Calculated properties

At the DFT-r2SCAN level, Y2Cu4Ga3Sn in P-4m2 shows a width of hyperbolic range of 0.00 eV and a mean interband ε2 from 800 to 2500 nm of 29.

At the DFT-r2SCAN level, Rh3PtZn4 intermetallic in #123 shows a width of hyperbolic range of 0.00 eV and a mean interband ε2 from 800 to 2500 nm of 22.

According to DFT-r2SCAN, Ni5Si3 in I4cm has a width of hyperbolic range of 0.00 eV and a mean interband ε2 from 800 to 2500 nm of 31.

At the DFT-r2SCAN level, SrRhAl6 intermetallic in #123 shows a width of hyperbolic range of 0.00 eV and a mean interband ε2 from 800 to 2500 nm of 33.